Computed values

Within transition-state theory on ωB97M-V//r²SCAN+rVV10, the reaction C-H* + RuO4 → C-(RuO4·H)* at a full inhibitor layer of acetic acid (bound by AcOH + OH* → C2H3O2* + H2O; 0.7 per nm²) on methylated amorphous SiO2 (a model of SiOCH), with 2.8 Si-CH3 and 1.4 OH per nm² (1.45 nm² cell, gas at 10 Pa) (remark: not checked against measurements; its electronic state is in doubt; one patch of a glass that a learned potential made; the product can fall back, so it assumes a further step that takes 1 s; the slab may have a lower form; with estimated vibrations) is found to have a log10 of net reaction events per site per second at 150 °C, disregarding competing reactions of -8.5, a log10 of net reaction events per site per second at 250 °C, disregarding competing reactions of -6.8 and a log10 of net reaction events per site per second at 350 °C, disregarding competing reactions of -5.6.